1. Gd(CN2)F (Cmcm): DFT (r2SCAN) magnetic moment 0.00 μB per atom
2. GaAl2Sb3 (Cc, #9): hybrid DFT (HSE06) calculated band gap 1.55 eV